Within HSE06 on r2SCAN geometries, an O atom (bonded to 3 In and 1 Zn; 2.91 Å from the defect) at an O vacancy holding one H (charge -1; as H on metal; the missing O was bonded to 4 In; nearest metals In at 1.7 Å, In at 2.4 Å, In at 2.4 Å, In at 2.8 Å and Zn at 3.4 Å) in amorphous ternary oxide containing indium and zinc in a mole ratio of 5 to 1 (remark: such values missed their lab check; a learned potential made the glass; metals trap two of the electrons, and in HSE06 such forms are almost never as stable as charge +1) is found to have a nuclear quadrupole coupling constant C_Q of ¹⁷O of -2.34 MHz.
Within r2SCAN with semicore states, an O atom (bonded to 1 In, 1 Ga and 1 Zn at 1.88 to 2.19 Å) in amorphous multicomponent oxide with In, Ga and Zn cations in a mole ratio of 2:1:1 (pristine structure from quench run 8) (remark: such values missed their lab check; a learned potential made the glass) is found to have a nuclear quadrupole coupling constant C_Q of ¹⁷O of 4.05 MHz.
Within LAK on r2SCAN geometries, an O atom (bonded to 3 In at 2.00 to 2.07 Å) in amorphous multicomponent oxide with In, Ga and Zn cations in a mole ratio of 3:2:1 (pristine structure from quench run 5) (remark: such values missed their lab check; a learned potential made the glass) is found to have a nuclear quadrupole coupling constant C_Q of ¹⁷O of 5.64 MHz.
Within r2SCAN with semicore states, an O atom (bonded to 3 In and 1 Zn at 1.99 to 2.27 Å) in amorphous In-Zn oxide (In:Zn = 1:2) (defect-free, quenched sample 6) (remark: such values missed their lab check; a learned potential made the glass) is found to have a nuclear quadrupole coupling constant C_Q of ¹⁷O of -1.92 MHz.
Within HSE06 on r2SCAN geometries, an O atom (bonded to 1 In and 3 Zn; 3.07 Å from the defect) at an O vacancy holding two H (charge +2; as one H on metal and a hydroxyl; the missing O was bonded to 2 In and 2 Zn; nearest metals Zn at 1.9 Å, Zn at 1.9 Å, In at 2.6 Å, In at 2.9 Å and Zn at 3.3 Å) in amorphous ternary oxide containing indium and zinc in a mole ratio of 1 to 5 (remark: such values missed their lab check; a learned potential made the glass) is found to have a nuclear quadrupole coupling constant C_Q of ¹⁷O of 2.18 MHz.
An O atom (bonded to 4 Zn; 3.59 Å from the defect) at an O vacancy (charge 0; the missing O was bonded to 1 Ga and 3 Zn; nearest metals Zn at 1.2 Å, Ga at 1.9 Å, Zn at 2.3 Å, Zn at 2.6 Å and Zn at 3.6 Å) in amorphous multicomponent oxide with In, Ga and Zn cations in a mole ratio of 2:1:2 was studied in DFT (r2SCAN) (remark: such values missed their lab check; a learned potential made the glass), where its nuclear quadrupole coupling constant C_Q of ¹⁷O equals -1.91 MHz and its electric field gradient asymmetry parameter equals 0.65.
An O atom (bonded to 3 Ga; 2.57 Å from the defect) at interstitial H (charge -1; as H on metal; nearest metals Ga at 1.6 Å, In at 2.1 Å, Ga at 3.0 Å, Ga at 3.0 Å and Ga at 3.3 Å) in amorphous In-Ga oxide (In:Ga = 1:5) was studied in HSE06 on r2SCAN geometries (remark: such values missed their lab check; a learned potential made the glass; usually not the lowest form at this charge), where its nuclear quadrupole coupling constant C_Q of ¹⁷O equals 4.28 MHz.
Within r2SCAN with semicore states, an O atom (bonded to 2 Ga and 1 Zn at 1.86 to 2.01 Å) in amorphous ternary oxide containing gallium and zinc in a mole ratio of 5 to 1 (pristine structure from quench run 8) (remark: such values missed their lab check; a learned potential made the glass; the sign means little, as η is near 1) is found to have a nuclear quadrupole coupling constant C_Q of ¹⁷O of 4.49 MHz.
Within DFT (r2SCAN), an O atom (bonded to 1 In, 1 Ga and 1 Zn; to 1 In, 1 Ga and 2 Zn without the defect; 2.28 Å from the defect) at an O vacancy holding one H (charge +1; as H on metal; the missing O was bonded to 1 In, 1 Ga and 2 Zn; nearest metals Zn at 1.9 Å, Zn at 2.0 Å, Ga at 2.4 Å, In at 2.4 Å and Zn at 2.9 Å) in amorphous multicomponent oxide with In, Ga and Zn cations in a mole ratio of 1:3:6 (remark: such values missed their lab check; a learned potential made the glass) is found to have a nuclear quadrupole coupling constant C_Q of ¹⁷O of 5.17 MHz and an electric field gradient asymmetry parameter of 0.43.
An O atom (bonded to 2 In and 1 Ga; 3.49 Å from the defect) at an O vacancy holding one H (charge -1; as H on metal; the missing O was bonded to 2 In and 1 Ga; nearest metals Ga at 1.9 Å, In at 2.2 Å, In at 2.3 Å, In at 3.0 Å and In at 3.6 Å) in amorphous ternary oxide containing indium and gallium in a mole ratio of 2 to 1 was studied in LAK on r2SCAN geometries (remark: such values missed their lab check; a learned potential made the glass; it may ionize in a larger cell; metals trap two of the electrons, and in HSE06 such forms are almost never as stable as charge +1; includes a lasting rearrangement of the glass), where its nuclear quadrupole coupling constant C_Q of ¹⁷O equals 4.38 MHz.
Within DFT (r2SCAN), an O atom (bonded to 1 In, 1 Ga and 1 Zn; 3.51 Å from the defect) at an O vacancy (charge +2; the missing O was bonded to 1 In, 1 Ga and 2 Zn; nearest metals Ga at 2.0 Å, Zn at 2.1 Å, Zn at 2.5 Å, In at 2.7 Å and Ga at 3.5 Å) in amorphous multicomponent oxide with In, Ga and Zn cations in a mole ratio of 1:3:2 (remark: such values missed their lab check; a learned potential made the glass; includes a lasting rearrangement of the glass) is found to have a nuclear quadrupole coupling constant C_Q of ¹⁷O of 4.07 MHz and an electric field gradient asymmetry parameter of 0.74.
Within DFT (r2SCAN), an O atom (bonded to 2 Ga and 1 Zn; 3.45 Å from the defect) at an O vacancy with one H 4.0 Å away (charge -1; as H on metal; the missing O was bonded to 1 Ga and 2 Zn; the metals nearest to the vacant site are Zn at 1.4 Å, Zn at 1.7 Å, Ga at 2.1 Å, Ga at 3.1 Å and Zn at 3.2 Å) in amorphous ternary oxide containing gallium and zinc in a mole ratio of 1 to 2 (remark: such values missed their lab check; a learned potential made the glass; metals trap two of the electrons, and in HSE06 such forms are almost never as stable as charge +1) is found to have a nuclear quadrupole coupling constant C_Q of ¹⁷O of 5.32 MHz and an electric field gradient asymmetry parameter of 0.56.
An O atom (bonded to 2 Ga and 1 Zn; 3.29 Å from the defect) at an O vacancy with one H 2.2 Å away (charge -1; as H on metal; the missing O was bonded to 1 Ga and 3 Zn; the metals nearest to the vacant site are Ga at 1.5 Å, Zn at 1.7 Å, Zn at 1.8 Å, Zn at 2.0 Å and Ga at 3.3 Å) in amorphous ternary oxide containing gallium and zinc in a mole ratio of 1 to 1 was studied in LAK on r2SCAN geometries (remark: such values missed their lab check; a learned potential made the glass; metals trap two of the electrons), where its nuclear quadrupole coupling constant C_Q of ¹⁷O equals 5.06 MHz.
Within DFT (r2SCAN), an O atom (bonded to 3 In and 1 Ga; 3.33 Å from the defect) at an O vacancy holding one H (charge -1; as H on metal; the missing O was bonded to 4 In; nearest metals In at 2.0 Å, In at 2.3 Å, In at 2.3 Å, In at 2.3 Å and In at 3.6 Å) in amorphous ternary oxide containing indium and gallium in a mole ratio of 3 to 1 (remark: such values missed their lab check; a learned potential made the glass; it may ionize in a larger cell; metals trap two of the electrons, and in HSE06 such forms are almost never as stable as charge +1) is found to have a nuclear quadrupole coupling constant C_Q of ¹⁷O of -1.79 MHz and an electric field gradient asymmetry parameter of 0.83.
Within LAK on r2SCAN geometries, an O atom (bonded to 2 Ga and 1 Zn; 3.54 Å from the defect) at an O vacancy (charge +2; the missing O was bonded to 1 Ga and 3 Zn; nearest metals Zn at 2.1 Å, Zn at 2.3 Å, Ga at 2.9 Å, Zn at 2.9 Å and Zn at 3.4 Å) in amorphous In-Ga-Zn oxide (In:Ga:Zn = 1:1:2) (remark: such values missed their lab check; a learned potential made the glass) is found to have a nuclear quadrupole coupling constant C_Q of ¹⁷O of 4.38 MHz.
Within DFT (r2SCAN), an O atom (bonded to 3 In and 1 Zn; to 3 In without the defect; 2.70 Å from the defect) at interstitial H (charge -1; as H on metal; nearest metals In at 2.0 Å, In at 2.1 Å, In at 2.8 Å, In at 3.0 Å and Zn at 3.0 Å) in amorphous In-Zn oxide (In:Zn = 2:1) (remark: such values missed their lab check; a learned potential made the glass; usually not the lowest form at this charge; includes a lasting rearrangement of the glass) is found to have a nuclear quadrupole coupling constant C_Q of ¹⁷O of 2.00 MHz and an electric field gradient asymmetry parameter of 0.72.